We ran r2SCAN and PBEsol+U on BiMgIrO$_{6}$ (space group P$\bar{3}$1c, trigonal) and found that its ω$_{LO}$,max is 617 1/cm.
We ran r2SCAN and r2SCAN+rVV10 on molybdenum dioxydibromide (MoO$_{2}$Br$_{2}$) (space group Cc, monoclinic) and found that its ω$_{LO}$,max is 944 1/cm.